First-principles data

formula, space group, functional, result
La6CoIn2Ga, "R-3, rhombohedral", r²SCAN, magnetic moment 0.0 μB per atom
Ba3PuZr2O9, "P-3m1, trigonal", r2SCAN+U, largest spin moment within a sphere 3.53 μB
Ba2Ni, "P6_3mc, hexagonal", r2SCAN+rVV10, mean Bader basin volume (Ba) 44.5 Å³; mean Bader basin volume (Ni) 35.6 Å³
Mn3TeS8, "R-3m, rhombohedral", r2SCAN+rVV10, shear modulus 21.8 GPa; Young's modulus 55.0 GPa; Poisson ratio 0.26; density 3.81 g/cm³; hydrostatic bulk modulus 30.6 GPa; universal anisotropy index 5.8